Within PET-MAD-S 1.6 (machine-learned potential), Pb3Zn2Te5 in R-3m (remark: without LO-TO splitting) is found to have a maximum zone-center phonon frequency (no LO-TO splitting) of 125 1/cm.

SnPb₂STe₂ in No. 164 was studied in PET-OMat-S (machine-learned potential) (remark: without LO-TO splitting), where its maximum zone-center phonon frequency (no LO-TO splitting) equals 172 1/cm.

Ga₂Sb₄N₃P₃ in No. 156 was studied in DFT (PBEsol) (remark: without LO-TO splitting), where its maximum zone-center phonon frequency (no LO-TO splitting) equals 543 1/cm.

Ti₂MnF₉ in No. 164 was studied in CHGNet 0.3.0 (machine-learned potential) (remark: without LO-TO splitting), where its maximum zone-center phonon frequency (no LO-TO splitting) equals 605 1/cm.

Within rVV10, C₅H₅Br₂N in No. 29 (at a pressure of 4.5 GPa) (remark: without LO-TO splitting) is found to have a maximum zone-center phonon frequency (no LO-TO splitting) of 3173 1/cm.

PtNiSi in No. 129 was studied in DFT (PBEsol) (remark: without LO-TO splitting), where its maximum zone-center phonon frequency (no LO-TO splitting) equals 456 1/cm.

Within PET-MAD-S 1.6 (machine-learned potential), Sc₆Se₅ in No. 12 (remark: without LO-TO splitting) is found to have a maximum zone-center phonon frequency (no LO-TO splitting) of 264 1/cm.

Within r2SCAN+D3(BJ), C₁₀H₄F₃NO₂S in No. 14 (at a pressure of 6 GPa) (remark: without LO-TO splitting) is found to have a maximum zone-center phonon frequency (no LO-TO splitting) of 3349 1/cm.

Cs₂Ag₂HfSe₄ in No. 21 was studied in DFT (PBEsol) (remark: without LO-TO splitting), where its maximum zone-center phonon frequency (no LO-TO splitting) equals 240 1/cm.

Zr₂CrMnCo₂ in No. 63 was studied in PET-OMat-S (machine-learned potential) (remark: without LO-TO splitting), where its maximum zone-center phonon frequency (no LO-TO splitting) equals 291 1/cm.

Within DFT (PBEsol), Li2SiF6 in P321 (remark: without LO-TO splitting) is found to have a maximum zone-center phonon frequency (no LO-TO splitting) of 783 1/cm.

LiCuBi₂Se₄ in No. 10 was studied in PET-OMat-S (machine-learned potential) (remark: without LO-TO splitting), where its maximum zone-center phonon frequency (no LO-TO splitting) equals 218 1/cm.

Within SevenNet-l3i5 (machine-learned potential), Pd₂GeSi in No. 51 (remark: without LO-TO splitting) is found to have a maximum zone-center phonon frequency (no LO-TO splitting) of 305 1/cm.

Ta₂Cu₂C in No. 166 was studied in DFT (PBEsol) (remark: without LO-TO splitting), where its maximum zone-center phonon frequency (no LO-TO splitting) equals 697 1/cm.

CaSeF in No. 12 was studied in HSEsol+SOC (remark: without LO-TO splitting), where its maximum zone-center phonon frequency (no LO-TO splitting) equals 358 1/cm.

NiAgCu2 in P2/m was studied in DFT (PBEsol) (remark: without LO-TO splitting), where its maximum zone-center phonon frequency (no LO-TO splitting) equals 272 1/cm.